Computed values

Q: What does TM give for Cs4Bi3SbN4 (space group Cm, monoclinic) (remark: doubtful: it includes the strain energy of another functional's geometry)?
A: The energy of mixing from CsBiN and CsSbN in the C2/m structure is -0.572 meV/atom.